According to optB88-vdW, Zr2TaC2N [P3m1, no. 156] has a D(E) averaged from about 0.4 eV below to about 0.4 eV above EF of 0.286 states/eV per atom. At the DFT (LDA) level, NpH2 [Fm-3m] (remark: not the ground state) shows a D(E) averaged from about 0.4 eV below to about 0.4 eV above EF of 1.681 states/eV per atom, a spin polarisation in the vicinity of the Fermi level of 78.87 % and a maximum site-projected spin moment of 2.823 Bohr magnetons. At the r2SCAN+D3(BJ) level, the Cl_Se defect (site 2 of 8) in Pt5Se8Te2 [P3m1, no. 156] (1 in 32) shows a D(E) averaged from about 0.4 eV below to about 0.4 eV above EF of 0.313 states/eV per atom. At the rev-vdW-DF2 level, the Br_S defect (site 1 of 7) in Nb2Mo2S7Se [P3m1, no. 156] (1 in 21) shows a D(E) averaged from about 0.4 eV below to about 0.4 eV above EF of 0.350 states/eV per atom. According to r2SCAN+rVV10, Pd2O3 [Cmmm] has a D(E) averaged from about 0.4 eV below to about 0.4 eV above EF of 0.335 states/eV per atom. At the optPBE-vdW level, Ga substituting for Ge in Nb2BGe [P63/mmc] (1 in 8) shows a D(E) averaged from about 0.4 eV below to about 0.4 eV above EF of 0.466 states/eV per atom. At the DFT (r2SCAN) level, TaNbCu2Al2 [Amm2, no. 38] (remark: doubtful: the average over energy may be far from the value at the Fermi level itself, and can even change the other way) shows a D(E) averaged from about 0.4 eV below to about 0.4 eV above EF of 0.653 states/eV per atom. At the rev-vdW-DF2 level, the neutral V_W defect (next to 2 Mo and 6 Ta) in Ta5W6Mo [Immm, no. 71] (24-atom cell) shows a D(E) averaged from about 0.4 eV below to about 0.4 eV above EF of 0.756 states/eV per atom. According to DFT (r2SCAN), a neutral Au interstitial in Sr2Au4InGa3 [P-4m2] (30-atom cell) has a D(E) averaged from about 0.4 eV below to about 0.4 eV above EF of 0.389 states/eV per atom. According to DFT (r2SCAN), the neutral V_Ru defect in Ti2Ru [P4/mmm, no. 123] (24-atom cell) has a D(E) averaged from about 0.4 eV below to about 0.4 eV above EF of 0.904 states/eV per atom. According to r2SCAN+rVV10, Ba2Ag3In4Ga [C222, no. 21] has a D(E) averaged from about 0.4 eV below to about 0.4 eV above EF of 0.519 states/eV per atom. At the DFT-PBEsol level, Hf2WTiO8 [Immm] shows a D(E) averaged from about 0.4 eV below to about 0.4 eV above EF of 0.467 states/eV per atom, a spin polarisation in the vicinity of the Fermi level of 55.09 %, a G_VRH of 88.99 GPa, a polycrystalline Young's modulus (Hill) of 236.2 GPa, a maximum site-projected spin moment of 0.767 Bohr magnetons and a νH of 0.327. According to HISS, the In_Pd defect in PtPd3Al3Ge [R3, no. 146] (1 in 12) has a D(E) averaged from about 0.4 eV below to about 0.4 eV above EF of 0.244 states/eV per atom. According to DFT (LDA), CaSc2In9 [P4/mmm, no. 123] has a D(E) averaged from about 0.4 eV below to about 0.4 eV above EF of 0.493 states/eV per atom. At the AM05 level, the neutral V_La defect (12-fold site) in La2Ni3Ga2 [P2_1/m, no. 11] (28-atom cell) shows a D(E) averaged from about 0.4 eV below to about 0.4 eV above EF of 0.662 states/eV per atom. According to DFT (LDA), Ti4TaGe3 [C2/c, no. 15] has a D(E) averaged from about 0.4 eV below to about 0.4 eV above EF of 0.872 states/eV per atom.